First-principles data

r2SCAN gives Ni3Ti3GeSi2 [Imm2] (at the lattice parameters of Ti3Pt3GeSi2) a mean distance to the nearest neighbour of 2.512 Å and a mean distance from the Ni site to its 8 nearest neighbours of 2.554 Å. PET-OMat-S (machine-learned potential) predicts that Al2Ni8P [Immm] has a bulk modulus of 175 GPa. SevenNet-l3i5 (machine-learned potential) gives Fe3ZnCd2 [P4/mmm] (remark: without LO-TO splitting) a highest zone-center phonon frequency of 245 cm-1. rVV10 gives Sn2Te3 [R-3m] ((0001) biaxial strain, ε = +3%) (remark: doubtful) an energy relative to the unstrained cell of 5.420 meV/atom. optPBE-vdW gives Al3Ga5P8 [Amm2] a calculated band gap of 1.70 eV. r2SCAN predicts that dihafnium silicide [P-62m] has a volume of 18.9 Å³/atom. RPA@PBEsol predicts that Rh2CoPb [I4/mmm] (remark: doubtful: it includes the strain energy of another functional's geometry) has a formation energy of 0.05 eV/atom. PBEsol gives Sn2AuPdCu2 [P4/nmm] a density of states within about 0.4 eV of the Fermi level of 0.326 states/eV per atom. PET-OMat-S (machine-learned potential) gives CrInO2 [C2/m] ((010) biaxial strain, ε = -0.75%) an energy relative to the unstrained cell of 1.286 meV/atom and a mean in-plane stress, positive in tension of -2.158 GPa. HSE06 gives Pb2Zr3O8 [C2/m] (+1% biaxial strain in the (010) plane) a calculated smallest direct gap of 4.715 eV, an energy relative to the unstrained cell of 0.793 meV/atom and a mean in-plane stress, positive in tension of 1.065 GPa. HSE06 predicts that SiGeS4 [I-4] (-3% biaxial strain in the (100) plane) has a lattice constant c of 8.563 Å, a density of 2.833 g/cm³, a mean distance to the nearest neighbour of 2.134 Å, a shortest distance from Si to its first shell of neighbours of 2.115 Å, a longest distance from Si to its first shell of neighbours of 2.124 Å and a strain normal to the (100) plane of 1.390 %. PBEsol predicts that Mg4Au3 [I4/mmm] has a bulk modulus of 74 GPa. MACE-MPA-0 (machine-learned potential) gives IrKTe2 [R-3m] a shear modulus (Hill average) of 20.70 GPa, a Young's modulus (Hill average) of 53.00 GPa, an elastic constant C11 of 98.81 GPa, an elastic constant C12 of 30.79 GPa, an elastic constant C13 of 22.20 GPa and an elastic constant C33 of 44.59 GPa. r2SCAN gives RuMo3CN [Imm2] (uniaxial strain ε = +1% along [100]) an energy relative to the unstrained cell of 1.672 meV/atom and a uniaxial stress, positive in tension of 4.554 GPa. r2SCAN predicts that CuZrF6 [P-3] has a formation energy of -3.06 eV/atom. r2SCAN predicts that WRu8 [I4/mmm] has a bulk modulus of 331 GPa. PET-OMat-S (machine-learned potential) predicts that InPt5Co4 [P4/mmm] has a shear modulus (Hill average) of 71.17 GPa, a Young's modulus (Hill average) of 188.5 GPa, an elastic constant C11 of 321.3 GPa, an elastic constant C12 of 90.99 GPa, an elastic constant C13 of 140.3 GPa and an elastic constant C33 of 229.8 GPa. r2SCAN+D3(BJ) predicts that SbBPAs [R3m] has a volume of 18.4 Å³/atom. PET-OMat-S (machine-learned potential) gives PtRh6 [C2/m] (uniaxial ε_[010] = +1.6%, ε_⊥ = 0) an energy relative to the unstrained cell of 4.261 meV/atom and a uniaxial stress, positive in tension of 5.876 GPa. r2SCAN predicts that CaHgGe [P4/nmm] (remark: doubtful: two programs disagree under PBEsol) has a refractive index at 589 nm of 4.728. r2SCAN predicts that PtCr [P4/mmm] (uniaxial strain ε = -2% along [001]) has a net magnetic moment of 0.00 μB/atom. r2SCAN predicts that HoCoC [P42/mmc] (at 2.5 GPa) has a density of states within about 0.2 eV of the Fermi level of 1.773 states/eV per atom, a spin polarisation near the Fermi level of -81.62 % and a largest spin moment on one atom of 3.672 μB. r2SCAN gives PbInScCl6 [P312] a hole mass (harmonic mean over directions) of 1.679 m_e. WC gives MgInSnP [P4mm] a density of states within about 0.2 eV of the Fermi level of 0.351 states/eV per atom and a mean Fermi velocity of 6.137 10⁵ m/s.